DFT results

transfer of one iodine atom from CH3CH2I* to the surface, leaving C2H5*, on Ir(111) initially covered with 1.9 Cp rings/nm², 1.61 nm² cell / harmonic transition-state theory on r²SCAN+rVV10//rev-vdW-DF2 (remark: the same calculation in rev-vdW-DF2 missed its lab check on clean surfaces' barriers; the layer has a lower arrangement that the search missed; further bonds break past the saddle) / log10 k_f(200 °C) in s⁻¹ 11.0 / log10 k_f(300 °C) in s⁻¹ 11.3 / log10 k_f(400 °C) in s⁻¹ 11.6 / common logarithm of the rate constant of the back reaction in s⁻¹ per site, at 300 °C and unit coverages -2.2
dissociation of adsorbed Mo(N(CH3)2)4 into adsorbed Mo(N(CH3)2)3 and adsorbed N(CH3)2 on Mo(110) carrying 14.3 Al atoms per nm², 1.75 nm² cell / harmonic transition-state theory on RPBE//rev-vdW-DF2 (remark: the path may rise further; only an estimate, as no saddle converged; may be too fast, as any rise to the separated fragments isn't counted) / log10 k_f(200 °C) in s⁻¹ 0.3 / log10 k_f(300 °C) in s⁻¹ 2.4 / log10 k_f(400 °C) in s⁻¹ 3.9 / base-10 logarithm of the reactive sticking coefficient at 300 °C -14.0
reaction Rh(MeCp)(chd)* → Rh(cyclo[C(CH2)CHCHCHCH])(chd)* + H* on Rh(111) precovered with 5.7 NH per nm², 1.57 nm² cell, chd: 1,3-cyclohexadiene / harmonic transition-state theory on RPBE//rev-vdW-DF2 (remark: the barrier may be far too high, as the path may not begin at the reactant's lowest pose; may be too fast, as any rise to the separated fragments isn't counted; the reactant is unbound in this method, so this means little) / log10 k_f(200 °C) in s⁻¹ -7.2 / log10 k_f(300 °C) in s⁻¹ -3.7 / log10 k_f(400 °C) in s⁻¹ -1.2
CH3CH2I dissociation to C2H5 + I on Ru(0001) with 4.9 preadsorbed C2H5 per nm², 1.02 nm² cell / harmonic transition-state theory on r²SCAN+rVV10//rev-vdW-DF2 (remark: the same calculation in rev-vdW-DF2 missed its lab check on clean surfaces' barriers; the layer has a lower arrangement that the search missed; the program warned about an electronic state; the search may have missed a lower arrangement of the layer) / log10 k_f(200 °C) in s⁻¹ 10.1 / log10 k_f(300 °C) in s⁻¹ 10.6 / log10 k_f(400 °C) in s⁻¹ 10.9 / common logarithm of the rate constant of the back reaction in s⁻¹ per site, at 300 °C and unit coverages -4.0